{"formula": "Y-Pt-Ag compound Y2PtAg", "sg": "Fm-3m", "xc": "r²SCAN+SOC", "DOS near E_F (about ±0.2 eV) [states/eV per atom]": 0.617, "mean magnitude of the group velocity on the Fermi surface [10⁵ m/s]": 5.256}
{"formula": "Cu3Te2", "sg": "R32", "case": "on the lattice of Pd3Te2", "xc": "r2SCAN", "DOS near E_F (about ±0.2 eV) [states/eV per atom]": 0.779, "direction-averaged ω_p [eV]": 2.975, "ħω_p,ab [eV]": 2.657, "unscreened plasma frequency along c [eV]": 3.527, "mean ρ_0 × λ over crystal directions [10⁻¹⁶ Ω m²]": 16.50, "in-plane ρλ product [10⁻¹⁶ Ω m²]": 19.51}
{"formula": "SnGe5C2", "sg": "Cmm2", "case": "at 2 GPa", "xc": "r2SCAN", "DOS near E_F (about ±0.2 eV) [states/eV per atom]": 0.115}
{"formula": "B2 rhodium aluminide", "sg": "Pm-3m", "xc": "AM05+SOC", "DOS near E_F (about ±0.2 eV) [states/eV per atom]": 0.298, "mean magnitude of the group velocity on the Fermi surface [10⁵ m/s]": 5.369}